{"formula": "Sc2PBi", "sg": "R3m", "case": "neutral Sc vacancy (site 1 of 2), 28-atom cell, from the pure elements", "xc": "PBEsol", "formation enthalpy [eV]": 3.10}
{"formula": "Sr5Ge2Sb", "sg": "Fmmm", "case": "neutral Ge-on-Sb antisite, 32-atom cell, from the pure elements", "xc": "PET-OMat-S (machine-learned potential)", "formation enthalpy [eV]": 1.22}
{"formula": "SrMgCu2", "sg": "#194", "case": "neutral magnesium-on-copper antisite defect, 32-atom cell, from the pure elements", "xc": "SG4", "remark": "doubtful: it includes the strain energy of another functional's geometry", "formation enthalpy [eV]": 0.33}
{"formula": "Zr3Ge", "sg": "#1", "case": "neutral zirconium self-interstitial, 32-atom cell, Zr-rich", "xc": "PET-OMAD-S (machine-learned potential)", "formation enthalpy [eV]": 3.04}
{"formula": "IrCu7", "sg": "#225", "case": "neutral carbon interstitial, 32-atom cell, Cu-rich", "xc": "r2SCAN", "formation enthalpy [eV]": 1.52}
{"formula": "BaZrIr", "sg": "P4/nmm", "case": "neutral Ir-on-Zr antisite, 24-atom cell, from the pure elements", "xc": "PBEsol", "formation enthalpy [eV]": 1.56}
{"formula": "Ba2Au4Ga3Sn", "sg": "#115", "case": "neutral missing gallium atom (4-fold site), 30-atom cell, from the pure elements", "xc": "SOGGA11", "remark": "doubtful: it includes the strain energy of another functional's geometry", "formation enthalpy [eV]": 0.70}
{"formula": "ScPdAg", "sg": "Cmcm", "case": "neutral Ag vacancy, 36-atom cell, from the pure elements", "xc": "r2SCAN", "formation enthalpy [eV]": 0.86}
{"formula": "VPt14Zn", "sg": "#123", "case": "neutral missing platinum atom (site 1 of 5), 32-atom cell, from the pure elements", "xc": "HSE06", "remark": "doubtful: it includes the strain energy of another functional's geometry", "formation enthalpy [eV]": 0.83}
{"formula": "Ta2Mo2S5Se3", "sg": "#156", "case": "neutral sulfur-on-selenium antisite defect (site 2 of 3), 48-atom cell, from the pure elements", "xc": "r²SCAN+SOC", "remark": "doubtful: it includes the strain energy of another functional's geometry", "formation enthalpy [eV]": -0.39}
{"formula": "SnGeSi4", "sg": "#156", "case": "neutral missing germanium atom (next to 1 Ge and 3 Si), 36-atom cell, from the pure elements", "xc": "HSE06", "remark": "doubtful: it includes the strain energy of another functional's geometry", "formation enthalpy [eV]": 1.14}
{"formula": "CeNiZn", "sg": "#189", "case": "neutral nickel-on-cerium antisite defect, 27-atom cell, from the pure elements", "xc": "HSE06", "remark": "doubtful: it includes the strain energy of another functional's geometry", "formation enthalpy [eV]": 2.70}
{"formula": "NiCu2Zn3", "sg": "P-3m1", "case": "neutral Cu-on-Zn antisite (next to 7 Cu and 1 Ni), 36-atom cell, from the pure elements", "xc": "r2SCAN", "remark": "doubtful", "formation enthalpy [eV]": 0.32}
{"formula": "Al6BAs7", "sg": "#160", "case": "neutral missing arsenic atom (site 4 of 7), 56-atom cell, from the pure elements", "xc": "r2SCAN", "formation enthalpy [eV]": 4.26}
{"formula": "Li2ZnGeO4", "sg": "#31", "case": "neutral missing germanium atom, 32-atom cell, from the pure elements", "xc": "r²SCAN+D3(BJ)", "formation enthalpy [eV]": 11.62}
{"formula": "MgZn3S2Se2", "sg": "#6", "case": "neutral missing sulfur atom (next to 4 Zn), 32-atom cell, from the pure elements", "xc": "PBEsol", "formation enthalpy [eV]": 3.80}
{"formula": "Ba2In5Al3", "sg": "#115", "case": "neutral missing aluminum atom (4-fold site), 30-atom cell, from the pure elements", "xc": "SevenNet-0 (machine-learned potential)", "formation enthalpy [eV]": 0.64}
{"formula": "Sc2ZrAl6", "sg": "#191", "case": "neutral aluminum-on-zirconium antisite defect, 54-atom cell, from the pure elements", "xc": "r²SCAN+D3(BJ)", "formation enthalpy [eV]": 1.77}
{"formula": "Cd3Hg2Te5", "sg": "Cm", "case": "neutral Cd interstitial, 30-atom cell, from the pure elements", "xc": "PET-OMat-S+D3(BJ) (machine-learned potential)", "formation enthalpy [eV]": 0.68}
{"formula": "Ta3NbTi2C6", "sg": "#156", "case": "neutral missing carbon atom (site 2 of 6), 48-atom cell, from the pure elements", "xc": "PBEsol", "formation enthalpy [eV]": 0.60}
{"formula": "Ge3Si", "sg": "#6", "case": "neutral missing germanium atom (site 3 of 12), 64-atom cell, Si-rich", "xc": "vdW-DF2", "remark": "doubtful: it includes the strain energy of another functional's geometry", "formation enthalpy [eV]": 1.48}
{"formula": "PtCu6", "sg": "R-3m", "case": "neutral Cu vacancy (site 1 of 3), 28-atom cell, Cu-rich", "xc": "r2SCAN", "formation enthalpy [eV]": 1.01}
{"formula": "TiTa2NbC4", "sg": "#123", "case": "neutral niobium-on-titanium antisite defect, 32-atom cell, from the pure elements", "xc": "PBEsol", "formation enthalpy [eV]": 0.80}
{"formula": "Li2CaZrAs4", "sg": "#99", "case": "neutral missing zirconium atom, 32-atom cell, from the pure elements", "xc": "PBEsol", "formation enthalpy [eV]": 5.09}
{"formula": "Ti2WNi", "sg": "#123", "case": "neutral missing tungsten atom, 32-atom cell, from the pure elements", "xc": "optB88-vdW", "remark": "doubtful: it includes the strain energy of another functional's geometry", "formation enthalpy [eV]": 1.85}
{"formula": "Cs2PdI2Br4", "sg": "I4/mmm", "case": "neutral Cs vacancy, 36-atom cell, from the pure elements", "xc": "r2SCAN", "formation enthalpy [eV]": 4.75}
{"formula": "Zn-kapellasite (H6Cu3ZnO6Cl2)", "case": "neutral missing hydrogen atom, 36-atom cell, from the pure elements", "xc": "vdW-DF2", "remark": "doubtful: it includes the strain energy of another functional's geometry", "formation enthalpy [eV]": 1.76}
{"formula": "YSc6InN8", "sg": "#123", "case": "neutral missing scandium atom (site 2 of 3), 32-atom cell, from the pure elements", "xc": "r2SCAN", "formation enthalpy [eV]": 10.02}
{"formula": "AlB2P2As", "sg": "#36", "case": "neutral missing phosphorus atom (next to 2 B), 72-atom cell, from the pure elements", "xc": "r2SCAN", "formation enthalpy [eV]": 2.81}
{"formula": "MgCd5Se2Te4", "sg": "#156", "case": "neutral missing selenium atom (site 1 of 2), 36-atom cell, from the pure elements", "xc": "HSE06", "remark": "doubtful: it includes the strain energy of another functional's geometry", "formation enthalpy [eV]": 3.29}
{"formula": "Ba2CuF6", "sg": "Cmce", "case": "neutral F vacancy (12-fold site), 36-atom cell, from the pure elements", "xc": "SevenNet-0 (machine-learned potential)", "formation enthalpy [eV]": 2.78}
{"formula": "Cr3NbTi2N6", "sg": "#156", "case": "neutral missing chromium atom (site 2 of 3), 48-atom cell, from the pure elements", "xc": "SevenNet-0 (machine-learned potential)", "formation enthalpy [eV]": 0.46}